{"compound": "HfWO₄(101) slab", "space_group": "P4/mmm, no. 123", "system": "5.7-Å-thick slab", "method": "DFT-LDA", "E_vac − EF [eV]": 4.09}